Calculated properties

crystal, space group, case, experiment, method, result
HgAlSCl, P3m1, -, -, PET-MAD-S 1.6+D3(BJ) (machine-learned potential), elastic modulus C44 5.24 GPa; Poisson's ratio (Voigt–Reuss–Hill average) 0.280
Ta2WMoAs4, Amm2, -, -, r2SCAN, formation energy from the elements -0.36 eV per atom
BaSr5Si2O10, Fmm2, -, -, r2SCAN, largest Si–ligand distance in the first coordination shell 1.636 angstrom
A15 V3Ge, -, -1.2% uniaxial deformation along [110], "unstrained V3Ge (A15, Pm-3n): band gap = 0 eV (a metal, no gap)", r²SCAN+rVV10, theoretical energy gap 0.00 eV